Computed values

crystal & space group & case & theory & result \\
\hline
Li$_{3}$N$_{3}$Ni$_{3}$Sr & Pmm2 & - & r²SCAN+rVV10 & magnetic moment per atom 0.0 μB per atom \\
GeO$_{4}$Ti & Cmmm & - & r²SCAN & average volume per atom 10 Å3/atom \\
B$_{2}$S$_{4}$Sr & I422 & temperature: 300 & Boltzmann equation in PET-MAD, on a structure that the potential relaxed and DFT didn't & relative coherence contribution to the lattice thermal conductivity at 300 K (BTE, machine-learned potential) 3 %; 4-phonon scattering normalised by total scattering for heat-transporting modes at 300 K (phonon Boltzmann equation, MLFF) 6 %; κ-weighted median phonon MFP (MLIP, BTE, 300 K) 19.4 nm \\
InK$_{2}$NbS$_{4}$ & I-42m & - & HSE06 & calculated VBM–CBM gap 2.0 eV \\